When the reactant complex of the gas-phase oxygen transfer IrCl3 + N2O → IrOCl3 + N2 (triplet) is calculated with ωB97X-D3(BJ), the entropy at 298 K and 1 bar relative to the separated reactants is -134.0 J/(mol K), the total Hirshfeld charge on the first reactant's atoms is -0.19 e and the net spin population on the first reactant's atoms is 1.99.
When the reactant complex (RC) for the insertion reaction SiHCl3 + GeH2 → GeH2ClSiHCl2 in the gas phase (multiplicity = 1) is calculated with ωB97X-D3(BJ), the entropy at 298 K and 1 bar relative to the separated reactants is -130.5 J/(mol K) and the total Hirshfeld charge on the first reactant's atoms is 0.13 e.
We ran ωB97X-D3(BJ) on the pre-reactive complex in the gas-phase oxidative addition of H2O to Ir(Me-amd)(CO) giving IrH(Me-amd)(OH)(CO) (singlet; Me-amd: N,N'-dimethylacetamidinate) and found that its entropy at 298 K and 1 bar relative to the separated reactants is -150.9 J/(mol K) and its total Hirshfeld charge on the first reactant's atoms is -0.24 e.
When the product complex of the gas-phase abstraction Al(CH3CH(CH3)O)(CH3)2 + NH2 → Al(CH3C(CH3)O)(CH3)2 + NH3 (S = 1/2) is calculated with ωB97X-D3(BJ), the entropy at 298 K and 1 bar relative to the separated reactants is -150.9 J/(mol K), the Al-N distance (additional bond between the two reactants) is 2.06 Å, the Al-N Mayer bond order (additional bond between the two reactants) is 0.52, the total Hirshfeld charge on the first reactant's atoms is -0.14 e and the net spin population on the first reactant's atoms is 0.98.
When the pre-reactive complex in the gas-phase reaction of ScBr3 with (CH3)2NNH2 forming Sc(CH3N(CH3)NH)Br2 and HBr (multiplicity = 1) is calculated with ωB97X-D3(BJ), the entropy at 298 K and 1 bar relative to the separated reactants is -170.0 J/(mol K) and the total Hirshfeld charge on the first reactant's atoms is -0.47 e.
When an intermediate of the gas-phase ligand exchange RhHF5 + SiH4 → RhH2F4 + SiH3F (quartet, whose only reacting bonds are the old Rh-F and the new Si-F) is calculated with ωB97X-D3(BJ) (remark: a species has a lower, rearranged form), the entropy at 298 K and 1 bar relative to the separated reactants is -97.7 J/(mol K).
When the reactant complex of the gas-phase insertion IrH(PF3)4 + SiH2 → Ir(SiH3)(PF3)4 (singlet) is calculated with ωB97X-D3(BJ), the entropy at 298 K and 1 bar relative to the separated reactants is -178.8 J/(mol K), the P-Si distance (shortest additional bond between the two reactants) is 3.13 Å, the P-Si Mayer bond order (shortest additional bond between the two reactants) is 0.15, the P-Si distance (longest additional bond between the two reactants) is 3.16 Å, the P-Si Mayer bond order (longest additional bond between the two reactants) is 0.17 and the total Hirshfeld charge on the first reactant's atoms is 0.33 e.
We ran ωB97X-D3(BJ) on the reactant complex of the gas-phase abstraction Pt(MeCp)(CH3)3 + O → Pt(MeCp)(CH2)(CH3)2 + OH (S = 1) and found that its entropy at 298 K and 1 bar relative to the separated reactants is -114.4 J/(mol K), its Pt-O distance (additional bond between the two reactants) is 1.98 Å, its Pt-O Mayer bond order (additional bond between the two reactants) is 0.76, its total Hirshfeld charge on the first reactant's atoms is 0.35 e and its net spin population on the first reactant's atoms is 1.06.
When the MoO(C2H5)Cl2···Zn(C2H5)Cl product complex formed by gas-phase ligand exchange between MoOCl3 and Zn(C2H5)2 (S = 1/2) is calculated with ωB97X-D3(BJ), the entropy at 298 K and 1 bar relative to the separated reactants is -189.0 J/(mol K), the Cl-Zn distance (additional bond between the two reactants) is 2.35 Å, the Cl-Zn Mayer bond order (additional bond between the two reactants) is 0.46, the total Hirshfeld charge on the first reactant's atoms is -0.15 e and the net spin population on the first reactant's atoms is 0.96.
We ran ωB97X-D3(BJ) on the product complex of the gas-phase ligand exchange Pt(CH3)2(cod) + AlI3 → Pt(CH3)(cod)I + Al(CH3)I2 (singlet; cod: 1,5-cyclooctadiene) and found that its entropy at 298 K and 1 bar relative to the separated reactants is -181.3 J/(mol K), its Pt-I distance (additional bond between the two reactants) is 2.79 Å, its Pt-I Mayer bond order (additional bond between the two reactants) is 0.46 and its total Hirshfeld charge on the first reactant's atoms is 0.12 e.
We ran ωB97X-D3(BJ) on an intermediate of the gas-phase ligand exchange Hf(N(CH3)2)4 + SiH2Cl2 → Hf(N(CH3)2)3Cl + SiH2ClN(CH3)2 (singlet, with both the old and the new bonds) and found that its entropy at 298 K and 1 bar relative to the separated reactants is -201.9 J/(mol K) and its total Hirshfeld charge on the first reactant's atoms is 0.18 e.
When the product complex of the gas-phase protolysis Rh(C2H4)2Cp + CH3SH → Rh(C2H4)2(CH3S) + CpH (multiplicity = 1) is calculated with ωB97X-D3(BJ), the entropy at 298 K and 1 bar relative to the separated reactants is -191.8 J/(mol K) and the total Hirshfeld charge on the first reactant's atoms is 0.25 e.
When the reactant complex of the gas-phase reaction MoH2Cp2 + SiF(OH)(OSiH3)2 → MoH(OSiF(OSiH3)2)Cp2 + H2 (singlet; second reactant: a molecular model of a silanol beside a fluoride; surface modeled: silica) is calculated with ωB97X-D3(BJ), the entropy at 298 K and 1 bar relative to the separated reactants is -197.1 J/(mol K) and the total Hirshfeld charge on the first reactant's atoms is 0.15 e.